Calculated properties

crystal & space group & system & theory & calculated band gap [eV] \\
\hline
Rb$_3$La$_3$S$_3$Te$_2$Se & #8 & constrained to the K$_3$La$_3$S$_3$Te$_2$Se lattice & r²SCAN & 2.27 \\
IrNiCuAl & F-43m & - & r2SCAN+SOC & 0.00 \\